{"compound": "Ta replacing W at the (114)[1-10] STGB in C11b WSi2", "system": "solute swapped for a W atom 0.6 Å from the plane of the boundary, one per 0.82 nm² of boundary area", "method": "r2SCAN", "remark": "not checked against measurements", "segregation energy from a substitutional site in bulk WSi2 (negative if bound) [eV]": -0.38}